According to MS2, Ba2SrSeO6 (Fm-3m) has an energy of formation of -2.3 eV per atom.

According to MS1, Nb2W2C3 (Imm2, #44) (remark: doubtful: it includes the strain energy of another functional's geometry) has an energy of formation of -0.1 eV per atom.

At the r²SCAN level, In2PdNi (P4/mmm, #123) shows an energy of formation of -0.3 eV per atom.

According to PBEsol, RbTlO2 (R3m, #160) has an energy of formation of -1.1 eV per atom.

At the rMS-RPBEl level, AgCuAl2O4 (P-6m2) shows an energy of formation of -1.9 eV per atom.

According to SevenNet-l3i5 (machine-learned potential), PNSe (P32, #145) has an energy of formation of 0.0 eV per atom.

At the LDA level, SrNiCu2 (R3m, #160) (remark: doubtful: it includes the strain energy of another functional's geometry) shows an energy of formation of 0.0 eV per atom.

At the MACE-MPA-0 (machine-learned potential) level, MgAg5 (F-43m, #216) shows an energy of formation of 0.0 eV per atom.

At the r²SCAN level, Zn2In2O5 (R3m) shows an energy of formation of -1.7 eV per atom.

At the HSE06 level, Pt7Zn (Fm-3m, #225) shows an energy of formation of -0.3 eV per atom.

According to r2SCAN+D3(BJ)-ATM, NaNb3O8 (sodium triniobate) (C2/c, #15) (remark: doubtful: it includes the strain energy of another functional's geometry) has an energy of formation of -2.9 eV per atom.

According to PBEsol, Ag2AlBTeSe3 (P1, #1) has an energy of formation of -0.2 eV per atom.

According to SevenNet-l3i5 (machine-learned potential), InAl4PAs4 (R3m, #160) has an energy of formation of -0.4 eV per atom.

At the PBEsol level, La2AsTe (P4/mmm) shows an energy of formation of -1.6 eV per atom.

At the r²SCAN level, MgCd4S2Se3 (Imm2, #44) shows an energy of formation of -0.9 eV per atom.

According to PET-OMat-S (machine-learned potential), GeTi2SiSb2 (P-4m2, #115) has an energy of formation of -0.4 eV per atom.